Computed values

Crystal	Symmetry	Case	lab value	Functional	Result
rhombohedral ordered Sn0.75Ge0.25O2	R-3, no. 148	-	-	DFT-PBEsol	unit cell dimension a 7.024 angstrom; c lattice constant 8.869 angstrom; crystallographic density D_x 7.320 g/cm^3; mean NN distance 1.975 angstrom
tetragonal Fe3Pt2Co3	P-4m2, no. 115	+1% biaxial strain in the (001) plane	-	DFT-PBE	unit cell dimension a 3.714 angstrom; c lattice constant 7.384 angstrom; crystallographic density D_x 11.98 g/cm^3; mean NN distance 2.604 angstrom; shortest Pt–X distance (X in the first shell) 2.592 angstrom; d_max from Pt to its first coordination shell 2.645 angstrom
trigonal ordered Ta0.5Nb0.5N	P3m1, no. 156	-	-	DFT-PBEsol	unit cell dimension a 3.139 angstrom; c lattice constant 6.017 angstrom; crystallographic density D_x 9.765 g/cm^3; mean NN distance 1.970 angstrom
monoclinic Sn4S2SeTe	Pm, no. 6	-	-	rev-vdW-DF2	unit cell dimension a 4.600 angstrom; lattice parameter b 4.161 angstrom; c lattice constant 11.60 angstrom; crystallographic density D_x 5.575 g/cm^3; mean NN distance 2.710 angstrom; lattice angle β of the conventional cell 90.50 deg
tetragonal TiMoAl6	P4/mmm, no. 123	-3.6% biaxial strain in the (001) plane	-	DFT-PBEsol	unit cell dimension a 3.654 angstrom; c lattice constant 8.554 angstrom; crystallographic density D_x 4.446 g/cm^3; mean NN distance 2.583 angstrom; shortest Mo–X distance (X in the first shell) 2.583 angstrom; d_max from Mo to its first coordination shell 2.826 angstrom
orthorhombic Pb2ZrTiO6	Pmm2, no. 25	-	-	DFT-PBE	unit cell dimension a 4.034 angstrom; lattice parameter b 7.987 angstrom; crystallographic density D_x 7.520 g/cm^3; mean NN distance 2.044 angstrom
tetragonal TiMoRu3Co3	P4mm, no. 99	at 4 GPa	-	DFT-r2SCAN	unit cell dimension a 3.683 angstrom; c lattice constant 7.376 angstrom; crystallographic density D_x 10.36 g/cm^3; mean NN distance 2.543 angstrom; shortest Co–X distance (X in the first shell) 2.497 angstrom; d_max from Co to its first coordination shell 2.605 angstrom
trigonal SrCa2F6	P-3m1, no. 164	-	-	DFT-PBEsol	unit cell dimension a 3.921 angstrom; c lattice constant 9.566 angstrom; crystallographic density D_x 3.674 g/cm^3; mean NN distance 2.349 angstrom
monoclinic ordered MoSe0.25Te1.75	Pm, no. 6	-	-	rev-vdW-DF2	unit cell dimension a 6.068 angstrom; lattice parameter b 3.505 angstrom; c lattice constant 13.98 angstrom; crystallographic density D_x 7.573 g/cm^3; mean NN distance 2.684 angstrom; lattice angle β of the conventional cell 90.03 deg
cubic GeTe	Fm-3m, no. 225	-	a = 6.01 Å (β, rock-salt, high-temperature phase, stable above 630-700 K), density 6.14 g/cm³ (halite)	DFT-PBE	unit cell dimension a 6.017 angstrom; crystallographic density D_x 6.106 g/cm^3; mean NN distance 3.008 angstrom
LaHf3Bi5	P-62m	at 3 GPa	-	DFT-PBE	unit cell dimension a 9.486 angstrom; c lattice constant 4.378 angstrom; crystallographic density D_x 8.367 g/cm^3; mean NN distance 2.835 angstrom; shortest Hf–X distance (X in the first shell) 2.778 angstrom; d_max from Hf to its first coordination shell 2.829 angstrom
cubic Li2InSn	Fm-3m, no. 225	at 6 GPa	-	DFT-PBEsol	unit cell dimension a 6.471 angstrom; crystallographic density D_x 6.066 g/cm^3; mean NN distance 2.802 angstrom; shortest Li–X distance (X in the first shell) 2.802 angstrom; d_max from Li to its first coordination shell 2.802 angstrom; dilatation ΔV/V -11.07 %